Computed values

InAl5B2N8 in P3m1 was studied in r²SCANh, where its theoretical minimum direct energy gap equals 2.099 eV.
Within hybrid DFT (HSE06), MgLi2SiSe4 in I-42m, tetragonal is found to have a theoretical minimum direct energy gap of 3.487 eV and a median of the optical transition energies of 7.495 eV.
Within DD-r²SCANH, C2H7N3O2 in P-1, triclinic is found to have a theoretical minimum direct energy gap of 7.327 eV.
GaBP2 in P3m1, trigonal (+1.6% biaxial strain in the (11-20) plane, other dimensions held) was studied in hybrid DFT (HSE06), where its theoretical minimum direct energy gap equals 1.253 eV.